{"compound": "Pb5S2SeTe2", "space_group": "R-3m", "method": "HSE", "calculated E_gap [eV]": 0.94}
{"compound": "monoclinic Sc₃Au₂Al₂Zn₂", "space_group": "Cm, No. 8", "method": "r2SCAN+SOC", "calculated E_gap [eV]": 0.00}
{"compound": "tetragonal Al₄RuCo₄Ni", "space_group": "P4/mmm, No. 123", "method": "DFT-LDA", "calculated E_gap [eV]": 0.00}
{"compound": "monoclinic ordered MgMn₂Se₂Te₀.₅S₀.₅", "space_group": "Cm, No. 8", "method": "HSE", "calculated E_gap [eV]": 2.07}
{"compound": "trigonal MoVSeTe₃", "space_group": "P3m1, No. 156", "method": "rVV10", "calculated E_gap [eV]": 0.00}
{"compound": "orthorhombic K₂MnF₄", "space_group": "Fmmm, No. 69", "method": "HSE", "calculated E_gap [eV]": 4.84}
{"compound": "La4SnSe3", "space_group": "I4/mmm", "system": "-2.25% uniaxial strain along [110], other dimensions held", "method": "GGA-PBEsol", "calculated E_gap [eV]": 0.00}
{"compound": "trigonal PbSn₂Se₂Te", "space_group": "P3m1, No. 156", "method": "rSCAN", "remark": "doubtful: the gap is so narrow that the bands may be crossed or inverted", "calculated E_gap [eV]": 0.13}
{"compound": "triclinic Ge₂Te₃", "space_group": "P1, No. 1", "system": "on the lattice of Sn2Te3", "method": "WC", "calculated E_gap [eV]": 0.23}
{"compound": "Mn2Fe2Pt3", "space_group": "Cm", "system": "on the lattice of Mn2Fe2Co3", "method": "r²SCAN", "calculated E_gap [eV]": 0.00}
{"compound": "rhombohedral Mg₇S₂Se₂Te₃", "space_group": "R3m, No. 160", "system": "-0.75% biaxial strain in the (11-20) plane", "method": "HSE", "calculated E_gap [eV]": 2.35}
{"compound": "cubic IrAl₂", "space_group": "Fm3̄m, No. 225", "system": "+2% uniaxial strain along [111]", "method": "DFT-LDA", "calculated E_gap [eV]": 0.00}